Computed values

According to r2SCAN meta-GGA, a pair of substitutional ruthenium atoms on the Cu sublattice of Cu (space group Fm-3m, #225) (108-site supercell, 4.39 Å apart, on lattice sites 4.37 Å apart, sharing 2 host neighbours) (remark: this method missed its lab check on indium's pairs in Cu and Ag; the interaction reaches far, so further shells and periodic images may matter) has a binding energy (positive for attraction) of -0.086 eV.

At the rev-vdW-DF2 on r2SCAN+rVV10 geometries level, one yttrium atom on an unsupported, defect-free monolayer of 1T-PtSe2 (remark: the same calculation in r2SCAN+rVV10 missed its lab check) shows a binding energy at the global-minimum site with respect to the free atom, positive if bound of 5.83 eV.

According to HSE06+rVV10 on r2SCAN+rVV10 geometries, one Pb atom on suspended single-layer 1T-PtS2 with a closest-spaced pair of V_S, one per face (remark: the same calculation in r2SCAN+rVV10 missed its lab check; the empty opening is metastable) has a binding energy at the global-minimum site with respect to the free atom, positive if bound of 4.21 eV and a relative energy of the permeation transition state (reference: isolated atom) of -2.38 eV.

At the RPBE on r2SCAN+rVV10 geometries level, one K atom on free-standing monolayer 1T-PtS2 with two S vacancies, one in each face and as close as they can be (remark: the same calculation in r2SCAN+rVV10 missed its lab check; the empty opening is metastable) shows a binding energy at the global-minimum site with respect to the free atom, positive if bound of 2.65 eV, a relative energy of the permeation transition state (reference: isolated atom) of 1.29 eV, an energy change from an adatom on the pristine sheet to the most stable site of -0.99 eV and a relative energy of the pass-through transition state (zero: adatom on pristine sheet) of 2.94 eV.